Simulation summary

Task: estimate the r²SCAN+rVV10 result for a C atom (bonded to 2 O and C) of intact adsorbed acetic acid on AlN(0001) with 75% F coverage relative to the top-layer Al sites (adsorbed at an areal density of 1.00/nm²) (remark: the slab has an unscreened polarization field; a bond of the surface opens).
Answer: minimum C–O bond length 1.23 angstrom, d_max(C–O) 1.37 angstrom, carbon–carbon bond length 1.47 angstrom and height h above the top non-H atom of the adsorbate-free slab 0.6 angstrom